DFT results

Compound	Symmetry	Case	Theory	Remark	Substitution energy E_sub [eV]
InGaSSe	P3m1, #156	germanium atom occupying a gallium lattice site (next to 1 Ga and 3 S), 1 in every 8 substituted	PBE+D3(BJ)	-	1.49
RuPtAl2	Fm-3m, #225	copper atom occupying a platinum lattice site, 1 in every 8 substituted	r2SCAN	-	2.10
FeNiAs4	R-3m, #166	aluminum atom occupying an iron lattice site, 1 in every 4 substituted	PBEsol	-	0.27
YScGaN3	P3m1, #156	oxygen atom occupying a nitrogen lattice site (next to 3 Ga and 3 Y), -3% (0001) epitaxial strain, dopant fraction 1/12	MACE-MPA-0 (machine-learned potential)	-	-3.00
BeZrB	P-6m2	Ti substituting for Zr, 1 in 8	PBEsol	-	0.44
wurtzite gallium(III) arsenide	P6_3mc, #186	tin atom occupying a gallium lattice site, 1 in every 24 substituted	PBE	doubtful: it includes the strain energy of another functional's geometry	1.20
In2Ga3AlN6	P3m1, #156	phosphorus atom occupying a nitrogen lattice site (site 6 of 6), 1 in every 24 substituted	PBEsol	-	1.80
Ti3InN4	Pm-3m, #221	oxygen atom occupying a nitrogen lattice site (next to 6 Ti), 1 in every 16 substituted	MACE-MPA-0 (machine-learned potential)	-	-1.90
Te2Se	C2, #5	bismuth atom occupying a selenium lattice site, 1 in every 8 substituted	optB88-vdW	-	0.13
zinc gallate (ZnGa2O4)	I4_1/amd, #141	aluminum atom occupying a zinc lattice site, 1 in every 4 substituted	PBEsol	-	-1.49
Al6AsP2Sb3	Cm, #8	silicon atom occupying an arsenic lattice site, 1 in every 4 substituted	PBE+D3(BJ)	doubtful: it includes the strain energy of another functional's geometry	1.28
ZnSiN2	R3m	O substituting for N (next to 1 Si), 1 in 14	MACE-MPA-0 (machine-learned potential)	-	-2.71
ScCuSTe	Pmm2, #25	titanium atom occupying a scandium lattice site, 1 in every 8 substituted	LDA	doubtful: it includes the strain energy of another functional's geometry	1.56
dhcp aluminum	-	substitutional lead (site 1 of 2), +2% (0001) epitaxial strain, dopant fraction 1/36	PBEsol	-	1.28
MgCd2Zn3O6	P3m1, #156	boron atom occupying a zinc lattice site (site 2 of 3), 1 in every 9 substituted	LDA	doubtful: it includes the strain energy of another functional's geometry	-1.22
SnGe4SeTe4	Cm, #8	phosphorus atom occupying a tellurium lattice site (site 4 of 4), 1 in every 12 substituted	r²SCAN+rVV10	-	0.55
LaMn2Si2	I4/mmm, #139	arsenic atom occupying a silicon lattice site, 1 in every 10 substituted	PET-OMat-S (machine-learned potential)	-	-0.43
LiCo2O4	Imma, #74	copper atom occupying a lithium lattice site, 1 in every 4 substituted	PBEsol	-	2.11
In2GaAs2Sb	P3m1, #156	tellurium atom occupying an arsenic lattice site (next to 4 In), 1 in every 8 substituted	LDA	-	0.19
Ga4TeSe2S	P3m1, #156	antimony atom occupying a selenium lattice site (site 1 of 2), 1 in every 8 substituted	MACE-MPA-0+D3(BJ) (machine-learned potential)	-	1.58
InGaAl2N4	Pm, #6	magnesium atom occupying a gallium lattice site, 1 in every 4 substituted	PBE	doubtful: it includes the strain energy of another functional's geometry	0.88
α′-Ag3In	Pm-3m	Pb substituting for Ag, 1 in 24	PET-OMAD-S (machine-learned potential)	-	0.70
In6Ga2PAs7	Pm, #6	zinc atom occupying a gallium lattice site (next to 3 As and 1 P), 1 in every 4 substituted	PBEsol	-	0.69
BC8 silicon	-	substitutional aluminum, 1 in every 32 substituted	PBE	-	0.43
K4HgP2	R-3m, #166	sodium atom occupying a potassium lattice site (10-fold site), 1 in every 16 substituted	LDA	-	0.29
PdAu	R-3m	Cd substituting for Au, under +0.8% of biaxial strain in the (0001) plane ({111} on the underlying cubic axes), 1 in 16	PBEsol	doubtful	-0.92
zinc metatitanate (ZnTiO3)	P-1, #2	magnesium atom occupying a zinc lattice site, 1 in every 6 substituted	MACE-MPA-0+D3(BJ) (machine-learned potential)	-	-3.10
Ge3Si3N8	Pm, #6	sulfur atom occupying a nitrogen lattice site (site 3 of 8), 1 in every 16 substituted	PBEsol	-	4.24
In2GaSb3	Cm	Se substituting for Sb (next to 2 Ga and 2 In), 1 in 15	PET-MAD-S 1.6 (machine-learned potential)	-	-0.29
BaCu2As2	I4/mmm, #139	aluminum atom occupying a copper lattice site, 1 in every 10 substituted	PET-OMAD-S (machine-learned potential)	-	-0.58
Hf2Si2SeS	P4mm, #99	carbon atom occupying a sulfur lattice site, 1 in every 4 substituted	PBE	-	3.48
Nb2WMoSe8	Pmm2, #25	chlorine atom occupying a selenium lattice site (site 2 of 4), 1 in every 16 substituted	r²SCAN+rVV10	-	-1.25